Crystal & Space group & System & Theory & Remark & Result \\
\hline
ordered GeSSe0.5Te0.5 & Pm & +1.5% (100) biaxial strain & rev-vdW-DF2 & doubtful & energy relative to the unstrained cell 3.768 meV/atom \\
FeCdGa5 & Ama2 & - & DFT (LDA) & doubtful: it includes the strain energy of another functional's geometry & energy of formation -0.02 eV per atom \\
Fe3Mo & Pm-3n & - & DFT-r2SCAN & doubtful & elastic constant C44 60.20 GPa; largest spin moment on one atom 2.455 μB; Poisson's ratio (Hill average) 0.298; longitudinal speed of sound in a polycrystal 6.110 km/s; transverse speed of sound in a polycrystal 3.276 km/s; elastic Debye temperature 467.3 K \\
B6Sb & R-3m & - & DFT-PBEsol & - & volume 10.2 Å³ per atom \\
NbCo6Ti5 & Cmmm & at 8 GPa & mBEEF & - & spin polarisation near the Fermi level 58.43 %; largest spin moment on one atom 1.383 μB \\
La2YMn4Sn4 & Immm & at 2 GPa & DFT-PBEsol & not the ground state & density of states within about 0.4 eV of the Fermi level 1.012 states/eV per atom; spin polarisation near the Fermi level -34.37 %; largest spin moment on one atom 3.133 μB \\
Ti2NbNi3Cu3Al3 & Imm2 & P = 10 GPa & optPBE-vdW & - & density of states within about 0.4 eV of the Fermi level 0.364 states/eV per atom \\
CrSn12 & Im-3 & - & DFT-PBEsol & - & energy of formation 0.07 eV per atom \\
AsS2 & Pa-3 & - & r2SCAN+D3(BJ) & - & density of states within about 0.4 eV of the Fermi level 0.659 states/eV per atom; energy relative to the C2/m structure 311.1 meV/atom \\
Pt10FeNi & P2/m & - & DFT-r2SCAN & not the ground state; doubtful & density of states within about 0.4 eV of the Fermi level 0.817 states/eV per atom; largest spin moment on one atom 3.584 μB \\
RbCuCoTe2 & I-4m2 & - & MACE-MPA-0 (machine-learned potential) & without LO-TO splitting & top optical phonon 156 cm⁻¹ \\
CdAl4Sb4Se & R3m & [11-20] axis strained uniaxially by -1.2% & DFT-r2SCAN & - & hole mass (harmonic mean over directions) 0.228 m_e; energy relative to the unstrained cell 1.070 meV/atom; uniaxial stress, positive in tension -0.954 GPa \\
NbCo3NiAg & Cc & - & MACE-MPA-0 (machine-learned potential) & - & volume 12.8 Å³ per atom \\
Sc2Al & P6_3/mmc & +1% (10-10) biaxial strain & DFT-r2SCAN & - & volume 21.6 Å³ per atom \\
PtCu3Al & Imm2 & +2.25% shear strain between [001] and [100] & DFT-HSE06 & - & calculated band gap 0.00 eV \\
Ga4B3As7 & R3 & - & DFT-HSE06 & - & calculated band gap 1.80 eV \\